Calculated properties

Q: What does HSE06 hybrid DFT give for BaEuF4 (space group I4_1/amd, tetragonal)?
A: The computed lowest direct bandgap is 2.63 eV.

Q: What does r2SCAN meta-GGA give for Mg2SiO4 (space group P-3m1, trigonal)?
A: The magnetic moment is 0.00 μB per atom.

Task: estimate the r2SCAN meta-GGA result for Sc4Rh3Ir (space group I4/mmm, tetragonal).
Answer: ΔEf -1.09 eV per atom

Q: What does vdW-DF3-opt2 give for LiN2 (space group R-3m, rhombohedral)?
A: The magnetic moment is 0.00 μB per atom.

Q: What does strained cells' stresses (r2SCAN+rVV10) give for PbSn3Se4 (space group Pm, monoclinic) (temperature: 900, bands: hse06, carriers: electrons, doping: 19)?
A: The P-wave modulus M as provided to AMSET is 57 GPa.

Task: estimate the r2SCAN meta-GGA result for Zn2Pt2HfO8 (space group Pnnm, orthorhombic).
Answer: ΔEf -1.63 eV per atom

Task: estimate the r2SCAN+rVV10 result for InSnSb9 (space group R3m, rhombohedral).
Answer: ρ 6.72 g/cm^3, energy above the convex hull of competing phases 36 meV/atom, E_coh 2.85 eV per atom and electronic density of states at the Fermi level N(EF) 0.19 per eV per atom

Q: What does r2SCAN+rVV10 give for NaInSeS (space group R3m, rhombohedral)?
A: The bulk elastic modulus is 50 GPa.